Calculated properties

HSE06 hybrid DFT predicts that Mg2LaTaO6 [C2/m, No. 12] has a formation energy of -2.98 eV/atom. PET-OMat-S (machine-learned potential) predicts that NaRhS2 [P-3m1] has a formation energy of -0.77 eV/atom. MACE-MPA-0 (machine-learned potential) gives Be2Hg2ZnTe5 [I-4m2, No. 119] a formation energy of -0.28 eV/atom. DFT (PBEsol) gives Cu3CdO4 [R-3m, No. 166] a formation energy of -0.59 eV/atom. TM predicts that Mg2TiSiN4 [Pmn21] has a formation energy of -1.23 eV/atom. r2SCAN-L predicts that Sn4S4SeTe3 [P3m1, No. 156] (remark: doubtful: it includes the strain energy of another functional's geometry) has a formation energy of -0.28 eV/atom. rSCAN gives Na2InBiCl6 [R3, No. 146] (remark: doubtful: it includes the strain energy of another functional's geometry) a formation energy of -1.48 eV/atom. DFT (PBEsol) gives TiNbV2Pd12 [I4/mmm] a formation energy of -0.39 eV/atom. PET-OMat-S (machine-learned potential) predicts that Ru4Al [I4/m, No. 87] has a formation energy of -0.08 eV/atom. HSE06 hybrid DFT predicts that B3NAs2 [P3m1] (remark: doubtful: it includes the strain energy of another functional's geometry) has a formation energy of 0.12 eV/atom. PET-MAD-S 1.6 (machine-learned potential) gives WMo2S3Se3 [Cm] (remark: doubtful: it includes the strain energy of another functional's geometry) a formation energy of -0.85 eV/atom. TM predicts that AsSb2Te4 [R-3m, No. 166] (remark: doubtful: it includes the strain energy of another functional's geometry) has a formation energy of -0.02 eV/atom. vdW-DF gives LiScHf2O6 [R3, No. 146] a formation energy of -3.55 eV/atom. mBEEF predicts that Zr3S2Se2Te2 [P3m1, No. 156] (P3m1 order with 18% unlike pairs) (remark: doubtful: it includes the strain energy of another functional's geometry) has a formation energy of -1.22 eV/atom. DFT (PBEsol) predicts that La2Y2In2O [I4/mmm] has a formation energy of -1.21 eV/atom. WC gives NbWCo8 [P4/m, No. 83] (remark: doubtful: it includes the strain energy of another functional's geometry) a formation energy of 0.02 eV/atom.